Computed values

Co4 In1 O8 (F4̄3m, #216) | GGA-PBEsol | near-Fermi-level density of states (DOS, window half-width ≈ 0.4 eV): 0.860 states/eV per atom | spin polarization near the Fermi level: -30.33 % | VRH shear modulus G: 47.69 GPa | E_Hill: 130.3 GPa | elastic constant C11: 200.0 GPa | elastic constant C12: 143.2 GPa
Ag5 Au1 In2 (Pbam, #55), point defect V_Au⁰, supercell size: 32 atoms | HSE | near-Fermi-level density of states (DOS, window half-width ≈ 0.4 eV): 0.257 states/eV per atom
MAX-phase Mo₂GaC, point defect Li_Mo, 1-in-16 replacement | r²SCAN-L | near-Fermi-level density of states (DOS, window half-width ≈ 0.4 eV): 0.547 states/eV per atom
Zr3Ti3CoS2 (P-62m) | GGA-PBEsol | near-Fermi-level density of states (DOS, window half-width ≈ 0.4 eV): 0.817 states/eV per atom | VRH shear modulus G: 84.30 GPa | E_Hill: 214.0 GPa | elastic constant C11: 249.9 GPa | elastic constant C12: 87.17 GPa | elastic constant C13: 117.7 GPa
Heusler ScNi₂Ga, point defect Hf_Sc, 1-in-8 replacement | r²SCAN | near-Fermi-level density of states (DOS, window half-width ≈ 0.4 eV): 0.625 states/eV per atom
Pt1 Se5 Ta1 (Cmcm, #63) | r²SCAN | near-Fermi-level density of states (DOS, window half-width ≈ 0.4 eV): 0.251 states/eV per atom
fcc Fe, point defect Cd_Fe, 1-in-27 replacement | HSE | near-Fermi-level density of states (DOS, window half-width ≈ 0.4 eV): 0.551 states/eV per atom | spin polarization near the Fermi level: -53.35 % | net spin magnetisation per cell: 77.52 μB | max. atomic spin moment ms: 3.142 μB
KHfTe2 (R3m) | GGA-PBEsol | near-Fermi-level density of states (DOS, window half-width ≈ 0.4 eV): 0.439 states/eV per atom